DFT results

r2SCAN with the coupling to phonons predicts that DyHfB4 (#191) has a r2SCAN Sommerfeld coefficient of 3.73 mJ/(mol K²).
r²SCAN gives Tb2CTe (#194) a mass per unit volume of 8.37 g/cm3, a decomposition energy (negative if stable) of -26 meV per atom and a N(E_F) of 0.11 per eV per atom.
r2SCAN+rVV10 gives KNbSe3 (P21/c) a magnetic moment per atom of 0.00 μ_B/atom.
r²SCAN predicts that Mn3O5(OH) (#62) has a largest atomic magnetic moment of 3.10 μ_B, a magnetic polarization J of 0.00 T and a FM stabilisation energy against the most favourable competing order of -68 meV per magnetic atom.
Meep, on r2SCAN predicts that α-Sr2VO4 has a wire-grid polarizer extinction ratio at 248 nm of 13.4 dB and a transmission of the wire grid at 248 nm of 58 %.
r2SCAN+rVV10 predicts that MgGeAs2 (#122) has a r2SCAN Boltzmann-transport lattice thermal conductivity κ_l along the best-conducting direction at 300 K of 15.92 W/m-K.
GGA-PBEsol gives La3Rh4Ge4 (#71) a mean atomic volume of 19.9 Å3/atom.
r²SCAN gives Dy2NiRuO6 (P21/c) (remark: 4f moments left out) a largest atomic magnetic moment of 1.57 μ_B, a magnetic polarization J of 0.00 T and a FM stabilisation energy against the most favourable competing order of -44 meV per magnetic atom.
AMSET (on r2SCAN's bands) predicts that Sb2TeSe2 (R-3m) (wavelength: 780, thickness: 2500, diameter: 30, bias: 5, gap: HSE06, bands: semilocal, permittivity: 80) (remark: with an input set by hand) has an electron mobility in the photodiode of 295.9 cm² V⁻¹ s⁻¹ and a hole drift mobility in the photodiode of 128.6 cm² V⁻¹ s⁻¹.
r²SCAN predicts that Cu2MgSiTe4 (#121) has a modulus of rigidity of 23 GPa and an E of 60 GPa.
r²SCAN predicts that Y4ZnS2 (#63) has a mass per unit volume of 4.76 g/cm3, a decomposition energy (negative if stable) of 1 meV per atom, a cohesive energy of 4.84 eV/atom and a N(E_F) of 0.74 per eV per atom.
the Bethe-Salpeter equation (on r2SCAN's bands) gives Ta12WO33 (C2) a lowest singlet exciton binding energy from the Bethe–Salpeter equation of 0.770 eV, a splitting between the lowest singlet and the first non-dark singlet of 646 meV and an exciton singlet–triplet splitting of 7.2 meV.